{"formula": "MnP-type cobalt monophosphide", "xc": "r2SCAN+rVV10", "DOS near EF (about ±0.2 eV) [states/eV per atom]": 0.488}